Calculated properties

TPSS run on IrRh in P4/mmm, tetragonal (remark: doubtful: it includes the strain energy of another functional's geometry) finished: E − E(Pmmm ordering) = -0.901 meV atom⁻¹